Calculated properties

Q: What does PBE+D3(BJ) give for a two-dimensional (2D) nanosheet of NbSeSBr2 (P-1) (2 layers thick)?
A: The calculated band gap is 1.35 eV.